First-principles data

Cu3Ir in P63/mmc, #194, (10-10)-oriented surface, film 9.0 angstroms in thickness / DFT (PBEsol) / density of states within about 0.2 eV of the Fermi level 0.942 states/eV per atom
AlRhY4 in F-43m, #216, thallium-on-aluminum substitution (TlAl), 1 out of 4 / HSE06 hybrid DFT / density of states within about 0.4 eV of the Fermi level 0.600 states/eV per atom
PtNi2Zr5 in P-4m2, #115 / DFT (PBEsol) / density of states within about 0.4 eV of the Fermi level 0.923 states/eV per atom
PbBa2F6 in Immm, #71, (100)-oriented surface, film 6.4 angstroms in thickness / r2SCAN meta-GGA / surface energy 0.46 J/m²